Relaxed structures from a DFT study of Cu on In's site at the P core of the perfect 60° dislocation in InP (F-43m)

They can include metastable forms and reference structures, such as a clean host or a free molecule. Learned potentials proposed many of the starting structures, and made any amorphous part.

The defect in the dipole's cell (CuIn287P288), relaxed in r2SCAN:
576
Lattice="19.6787 -20.5315 -0.9592 23.5939 20.5315 0.4259 0 0 16.707" pbc="T T T"
P 23.925 -3.847 -0.064
In 19.036 -2.979 -0.073
In 26.337 -2.99 -0.057
P 11.491 -1.133 -0.144
P 16.698 -3.888 0.013
P 21.709 -7.256 0.119
P 29.089 -7.189 0.136
In 24.113 -6.408 0.088
P 31.574 -3.568 0.093
P 21.515 -17.532 0.211
In 23.972 -16.656 0.203
P 24.136 -14.089 0.223
In 26.582 -13.258 0.227
P 26.641 -10.671 0.189
In 21.775 -9.816 0.198
In 29.076 -9.804 0.215
In 16.901 -6.423 0.202
In 31.516 -6.225 0.192
In 16.808 -16.678 0.272
P 16.949 -14.125 0.339
In 19.344 -13.24 0.263
P 19.377 -10.684 0.26
In 14.624 -9.85 0.394
P 14.551 -7.328 0.407
Cu 12.052 -3.244 0.396
In 34.203 -2.892 0.41
P 12.245 -10.714 0.542
P 42.144 -0.465 0.586
In 37.473 0.437 0.618
In 9.853 -6.545 0.684
P 35 -0.414 0.696
P 7.439 -7.305 0.779
P 38.003 2.957 0.773
P 9.983 -4.05 0.865
In 5.376 -2.939 0.931
In 33.45 4.066 0.945
In 35.859 7.304 0.893
P 33.442 6.571 1.007
P 6.079 -0.446 1.126
In 1.324 0.466 1.106
P 31.092 3.182 1.073
In 31.036 10.706 1.116
In 8.614 0.369 1.17
P 9.218 2.893 1.191
In 28.666 7.362 1.181
P 28.635 9.888 1.213
In 11.791 3.633 1.303
P 11.771 6.266 1.26
P 26.317 6.427 1.307
In 14.191 7.21 1.323
P 14.208 9.826 1.257
P 21.486 9.81 1.344
In 16.646 10.672 1.326
In 23.885 10.692 1.311
P 23.955 13.249 1.349
P 16.727 13.256 1.328
In 26.35 14.152 1.302
P 16.85 2.943 1.447
In 26.448 3.881 1.36
P 19.112 6.384 1.383
In 21.516 7.247 1.371
In 19.175 14.093 1.369
P 19.406 16.656 1.437
P 26.558 16.704 1.396
In 21.866 17.546 1.44
P 14.898 -0.55 1.474
P 24.107 2.96 1.47
In 19.257 3.817 1.473
In 17.25 0.387 1.629
P 22.158 -0.464 1.721
P 29.318 -0.421 1.715
In 24.522 0.426 1.71
P 20.266 -3.852 2.034
In 15.351 -3.05 2.01
In 22.649 -2.992 1.999
In 31.422 0.854 2.02
P 27.674 -3.804 2.068
In 30.116 -2.896 2.119
P 25.372 -7.245 2.188
In 20.482 -6.403 2.201
In 27.794 -6.382 2.207
In 20.355 -16.659 2.306
P 20.522 -14.101 2.346
In 22.938 -13.232 2.312
P 22.989 -10.666 2.288
P 30.276 -10.72 2.318
In 25.411 -9.819 2.271
P 18.106 -7.277 2.292
P 32.73 -7.161 2.304
P 13.044 -4.015 2.294
P 17.935 -17.569 2.352
In 15.805 -13.234 2.439
In 18.186 -9.822 2.353
P 15.806 -10.698 2.475
In 13.361 -6.497 2.511
In 35.204 -6.388 2.454
P 35.393 -3.809 2.506
In 11.045 -9.924 2.648
In 37.913 -2.992 2.57
P 11.014 -7.426 2.73
P 38.566 -0.485 2.7
In 41.02 0.433 2.68
In 34.048 0.683 2.826
In 6.287 -6.443 2.881
In 8.792 -3.187 2.92
In 36.951 3.921 2.875
P 6.386 -3.909 3.002
P 34.558 3.163 3.011
P 37.013 6.446 2.967
In 32.256 7.369 3.111
P 2.466 -0.428 3.184
In 4.941 0.462 3.214
P 5.481 2.995 3.247
In 29.915 4.044 3.174
P 32.214 9.878 3.187
P 9.553 -0.742 3.278
In 7.99 3.796 3.276
P 8.104 6.381 3.279
P 29.866 6.551 3.255
In 10.566 7.192 3.337
In 13.005 10.746 3.331
In 27.448 10.725 3.312
P 13.138 2.842 3.401
P 15.452 6.37 3.427
In 25.113 7.279 3.398
P 17.863 9.811 3.42
P 25.07 9.829 3.391
In 20.284 10.666 3.433
P 27.483 13.263 3.378
In 22.784 14.113 3.445
In 13.583 0.26 3.471
P 27.643 3.008 3.453
In 15.555 3.783 3.504
In 22.891 3.836 3.546
P 22.734 6.392 3.462
In 17.875 7.234 3.462
P 20.366 13.232 3.455
P 23.017 16.671 3.521
In 25.441 17.59 3.496
P 20.511 2.961 3.579
P 18.529 -0.459 3.759
P 25.756 -0.474 3.833
In 20.904 0.415 3.773
In 28.073 0.496 3.765
P 16.621 -3.885 4.144
P 23.923 -3.85 4.111
In 18.981 -2.987 4.074
In 26.335 -2.993 4.12
P 21.707 -7.257 4.297
P 29.089 -7.189 4.314
In 24.112 -6.41 4.265
P 31.574 -3.568 4.27
P 21.517 -17.533 4.387
In 23.975 -16.659 4.379
P 24.137 -14.091 4.399
In 26.583 -13.258 4.405
In 19.343 -13.24 4.441
P 19.376 -10.685 4.438
P 26.642 -10.671 4.367
In 21.775 -9.816 4.375
In 29.076 -9.802 4.394
In 16.891 -6.415 4.372
In 31.517 -6.225 4.369
P 11.453 -0.688 4.403
In 16.808 -16.679 4.45
P 16.948 -14.126 4.519
In 12.073 -3.161 4.509
In 14.619 -9.853 4.576
P 14.544 -7.326 4.59
In 34.204 -2.892 4.587
P 12.243 -10.721 4.721
In 9.825 -6.622 4.826
P 42.148 -0.464 4.761
In 37.473 0.437 4.795
P 34.999 -0.414 4.873
P 7.409 -7.336 4.951
P 9.802 -4.134 4.99
P 38.002 2.957 4.951
In 5.369 -2.934 5.11
In 33.449 4.064 5.123
In 35.859 7.298 5.073
P 33.441 6.568 5.184
P 6.053 -0.448 5.312
In 8.583 0.394 5.319
In 1.331 0.464 5.278
P 31.092 3.18 5.251
In 31.015 10.681 5.29
P 9.219 2.906 5.368
P 11.775 6.261 5.435
In 28.659 7.35 5.357
P 14.21 9.829 5.434
P 28.617 9.873 5.389
In 11.799 3.617 5.464
In 26.444 3.875 5.536
P 26.31 6.42 5.483
In 14.19 7.213 5.499
In 21.52 7.251 5.548
P 21.488 9.813 5.52
In 16.647 10.674 5.503
In 23.887 10.692 5.487
P 23.954 13.249 5.526
P 16.728 13.258 5.505
In 19.176 14.094 5.546
In 26.349 14.152 5.48
P 16.857 2.958 5.624
P 24.104 2.956 5.646
P 19.116 6.39 5.56
P 19.407 16.657 5.614
P 26.554 16.701 5.573
In 21.868 17.547 5.617
P 14.929 -0.551 5.66
In 19.264 3.825 5.65
In 17.267 0.408 5.814
P 22.154 -0.465 5.897
P 29.318 -0.422 5.892
In 24.518 0.422 5.886
P 20.241 -3.851 6.186
P 27.673 -3.805 6.244
In 22.631 -2.995 6.162
In 31.422 0.853 6.197
In 15.484 -3.019 6.258
In 30.115 -2.897 6.295
In 25.41 -9.82 6.448
P 25.37 -7.245 6.366
In 20.475 -6.399 6.375
In 27.793 -6.383 6.385
P 17.935 -17.568 6.53
In 20.355 -16.66 6.482
P 20.522 -14.101 6.524
In 22.939 -13.233 6.489
P 22.988 -10.667 6.465
P 30.278 -10.722 6.495
In 18.183 -9.819 6.527
P 18.098 -7.272 6.462
P 32.731 -7.16 6.482
In 15.805 -13.232 6.619
In 35.204 -6.388 6.631
P 13.201 -3.964 6.644
P 15.803 -10.695 6.657
In 13.36 -6.482 6.691
P 35.394 -3.808 6.684
In 37.915 -2.992 6.748
In 11.05 -9.911 6.824
P 11.014 -7.405 6.899
P 38.568 -0.484 6.877
In 41.022 0.433 6.855
In 34.048 0.682 7.004
In 6.288 -6.442 7.056
In 8.781 -3.174 7.1
In 36.951 3.92 7.054
P 37.013 6.446 7.148
P 6.379 -3.908 7.182
P 34.558 3.162 7.189
In 32.259 7.373 7.288
P 9.536 -0.73 7.436
P 2.454 -0.429 7.366
In 4.925 0.46 7.396
P 5.481 2.992 7.425
In 29.916 4.045 7.351
P 29.868 6.553 7.431
P 32.219 9.884 7.362
In 7.99 3.797 7.453
P 8.105 6.383 7.457
In 10.569 7.189 7.511
In 13.005 10.746 7.508
In 27.446 10.725 7.49
In 13.561 0.261 7.62
P 13.139 2.844 7.572
P 27.644 3.008 7.63
P 15.452 6.373 7.603
P 22.735 6.395 7.639
In 17.875 7.235 7.639
In 25.114 7.28 7.576
P 17.863 9.812 7.597
P 25.069 9.829 7.569
In 20.284 10.667 7.61
P 20.366 13.232 7.632
P 27.483 13.263 7.555
In 22.784 14.113 7.623
In 15.555 3.785 7.681
In 22.895 3.84 7.723
P 23.017 16.669 7.699
In 25.44 17.588 7.674
P 20.515 2.967 7.758
P 18.543 -0.456 7.941
In 28.072 0.496 7.942
P 25.754 -0.473 8.01
In 20.914 0.424 7.953
P 23.914 -3.848 8.278
In 19.038 -2.978 8.273
In 26.328 -2.993 8.292
In 24.108 -6.408 8.44
P 16.696 -3.881 8.371
P 31.574 -3.569 8.447
P 26.642 -10.671 8.544
P 21.702 -7.254 8.471
P 29.089 -7.19 8.49
In 31.517 -6.225 8.546
P 21.516 -17.535 8.564
In 16.807 -16.675 8.629
In 23.974 -16.659 8.554
P 24.138 -14.092 8.576
In 26.583 -13.258 8.582
In 19.342 -13.237 8.617
P 19.372 -10.681 8.614
In 21.772 -9.814 8.551
In 29.077 -9.805 8.571
In 16.9 -6.418 8.555
P 11.421 -0.636 8.586
P 16.946 -14.12 8.699
In 14.62 -9.841 8.758
P 14.544 -7.312 8.772
In 12.066 -3.091 8.783
In 34.204 -2.891 8.765
P 12.243 -10.709 8.898
P 42.142 -0.466 8.938
In 9.829 -6.618 9.005
In 37.475 0.438 8.973
P 7.413 -7.333 9.126
P 35.001 -0.414 9.051
P 38.002 2.958 9.13
P 9.809 -4.13 9.158
In 5.366 -2.937 9.292
In 33.45 4.067 9.3
In 35.859 7.307 9.25
P 31.092 3.183 9.428
P 33.442 6.572 9.361
P 6.046 -0.45 9.49
In 8.579 0.382 9.497
In 1.321 0.464 9.457
P 9.215 2.898 9.545
In 28.661 7.352 9.534
In 31.019 10.684 9.466
In 11.796 3.608 9.636
P 11.774 6.256 9.611
P 14.209 9.828 9.611
P 28.62 9.875 9.566
In 26.447 3.877 9.714
P 19.116 6.391 9.737
P 26.312 6.422 9.661
In 14.188 7.211 9.675
In 21.52 7.251 9.725
P 21.488 9.813 9.698
In 16.646 10.673 9.68
In 23.886 10.692 9.665
P 23.954 13.249 9.704
P 16.728 13.258 9.682
In 19.175 14.093 9.723
In 26.349 14.15 9.657
P 14.925 -0.551 9.824
P 16.856 2.957 9.8
P 24.106 2.959 9.824
In 19.263 3.825 9.828
P 19.408 16.656 9.792
P 26.552 16.699 9.753
In 21.869 17.545 9.796
In 17.264 0.405 9.986
P 22.159 -0.463 10.076
P 29.318 -0.42 10.068
In 24.522 0.426 10.065
In 22.652 -2.992 10.348
P 20.269 -3.848 10.385
P 27.671 -3.804 10.417
In 15.491 -3.009 10.446
In 31.423 0.855 10.372
P 25.37 -7.244 10.54
In 30.114 -2.896 10.47
P 22.989 -10.666 10.639
In 25.41 -9.819 10.624
P 18.101 -7.271 10.648
In 20.48 -6.399 10.556
In 27.792 -6.382 10.56
P 17.937 -17.57 10.705
In 20.356 -16.659 10.657
P 20.523 -14.101 10.698
In 22.939 -13.231 10.664
P 30.277 -10.727 10.673
In 18.183 -9.817 10.708
P 32.73 -7.163 10.659
In 15.802 -13.22 10.798
P 15.798 -10.68 10.842
In 35.203 -6.39 10.808
In 13.362 -6.463 10.878
P 13.209 -3.943 10.879
P 35.393 -3.81 10.86
In 37.913 -2.993 10.924
In 11.052 -9.9 11.004
In 41.021 0.432 11.034
P 11.017 -7.393 11.081
P 38.568 -0.486 11.054
In 6.293 -6.444 11.234
In 34.048 0.685 11.181
In 36.95 3.927 11.231
In 8.796 -3.181 11.281
P 37.012 6.454 11.326
P 6.391 -3.91 11.359
P 34.558 3.167 11.367
P 2.447 -0.429 11.544
In 29.917 4.049 11.529
In 32.262 7.378 11.466
P 32.222 9.888 11.538
P 9.546 -0.738 11.614
In 4.914 0.459 11.57
P 5.476 2.99 11.601
In 7.985 3.793 11.626
P 8.104 6.379 11.634
P 29.871 6.557 11.608
P 13.139 2.842 11.747
In 10.569 7.182 11.688
P 25.07 9.83 11.746
In 13.004 10.743 11.685
In 27.449 10.726 11.668
P 27.487 13.263 11.732
In 13.575 0.26 11.799
P 27.646 3.011 11.807
P 15.451 6.372 11.779
P 22.735 6.395 11.817
In 17.874 7.235 11.816
In 25.114 7.28 11.753
P 17.863 9.811 11.774
In 20.284 10.666 11.787
P 20.366 13.232 11.809
In 22.784 14.113 11.8
P 20.513 2.967 11.936
In 15.553 3.785 11.857
In 22.893 3.84 11.901
P 23.02 16.669 11.878
In 25.446 17.586 11.857
P 18.54 -0.455 12.116
In 20.912 0.424 12.13
In 28.075 0.499 12.119
P 25.758 -0.471 12.188
P 23.926 -3.847 12.463
In 19.04 -2.974 12.458
In 26.338 -2.991 12.472
P 21.708 -7.255 12.649
In 24.113 -6.408 12.617
P 16.698 -3.875 12.557
P 31.573 -3.568 12.622
P 21.516 -17.533 12.742
In 23.973 -16.657 12.731
P 26.641 -10.671 12.72
In 21.775 -9.816 12.727
In 29.076 -9.804 12.746
P 29.088 -7.189 12.666
In 16.896 -6.412 12.736
In 31.516 -6.225 12.722
In 16.809 -16.679 12.801
P 24.136 -14.09 12.752
In 26.582 -13.259 12.757
In 19.345 -13.24 12.792
P 19.378 -10.684 12.789
P 11.429 -0.627 12.756
P 16.95 -14.125 12.868
In 14.614 -9.813 12.944
In 34.203 -2.892 12.94
P 14.532 -7.279 12.973
In 12.095 -3.077 13.041
P 12.243 -10.697 13.08
P 42.144 -0.466 13.117
In 37.473 0.437 13.148
In 9.838 -6.609 13.197
P 35 -0.414 13.226
P 7.421 -7.331 13.303
P 9.824 -4.118 13.349
P 38.003 2.957 13.303
In 35.86 7.318 13.429
In 5.391 -2.947 13.477
In 33.451 4.073 13.478
P 33.444 6.579 13.54
In 1.325 0.466 13.638
P 31.093 3.19 13.606
In 31.023 10.687 13.644
P 6.036 -0.451 13.663
In 8.56 0.371 13.653
P 9.203 2.885 13.721
In 28.663 7.354 13.71
P 28.624 9.877 13.743
In 11.781 3.588 13.807
P 11.771 6.241 13.789
P 26.314 6.423 13.837
P 14.207 9.821 13.789
In 23.886 10.692 13.842
In 26.352 14.15 13.833
In 26.447 3.878 13.89
P 19.114 6.389 13.914
In 14.184 7.203 13.852
In 21.518 7.25 13.902
P 21.488 9.812 13.875
In 16.644 10.669 13.857
P 23.956 13.249 13.88
P 16.726 13.254 13.859
In 19.174 14.091 13.9
P 26.568 16.699 13.934
P 14.916 -0.541 14.016
P 16.852 2.954 13.977
P 24.106 2.959 14.001
In 19.259 3.824 14.005
P 19.406 16.654 13.968
In 21.866 17.546 13.972
P 29.32 -0.418 14.246
In 17.26 0.401 14.163
In 24.522 0.426 14.241
P 22.159 -0.464 14.253
In 22.654 -2.992 14.527
P 20.272 -3.85 14.565
P 27.675 -3.803 14.598
In 15.463 -3.015 14.622
In 30.117 -2.894 14.648
In 31.422 0.861 14.55
P 25.372 -7.244 14.718
In 20.483 -6.401 14.731
In 27.794 -6.381 14.737
In 20.355 -16.658 14.835
In 22.939 -13.231 14.841
P 22.989 -10.666 14.817
P 30.276 -10.725 14.847
In 25.411 -9.818 14.801
P 18.107 -7.276 14.819
P 32.729 -7.162 14.835
P 17.936 -17.569 14.881
P 20.522 -14.1 14.876
In 18.189 -9.821 14.882
In 15.806 -13.233 14.966
P 15.808 -10.696 15.002
In 35.202 -6.389 14.984
P 35.392 -3.81 15.036
In 13.353 -6.384 15.084
In 37.912 -2.993 15.1
In 11.058 -9.877 15.187
P 13.175 -3.855 15.196
P 38.566 -0.486 15.23
In 41.02 0.433 15.211
P 11.024 -7.369 15.277
In 6.288 -6.461 15.411
In 34.048 0.683 15.356
In 36.951 3.923 15.404
P 6.406 -3.933 15.55
In 8.825 -3.235 15.506
P 34.559 3.164 15.542
P 37.014 6.448 15.497
In 32.264 7.387 15.644
P 2.457 -0.428 15.723
In 29.918 4.054 15.707
P 32.229 9.899 15.717
P 9.518 -0.759 15.779
In 4.927 0.466 15.75
P 5.476 2.996 15.779
In 7.987 3.791 15.804
P 8.103 6.377 15.811
P 29.874 6.563 15.786
In 27.448 10.72 15.845
P 13.104 2.821 15.942
In 10.566 7.185 15.858
In 25.113 7.278 15.93
P 25.069 9.828 15.923
In 13.003 10.744 15.861
P 27.482 13.257 15.91
In 13.557 0.262 16.005
P 27.648 3.014 15.984
In 15.542 3.759 16.038
P 15.442 6.352 15.957
P 22.735 6.393 15.993
In 17.866 7.223 15.993
P 17.859 9.803 15.951
In 20.28 10.662 15.964
P 20.365 13.229 15.985
In 22.783 14.111 15.976
In 25.441 17.588 16.026
P 20.513 2.964 16.111
In 22.893 3.838 16.077
P 23.017 16.669 16.052
P 18.538 -0.46 16.292
In 20.91 0.421 16.306
In 28.075 0.501 16.296
P 25.758 -0.471 16.364
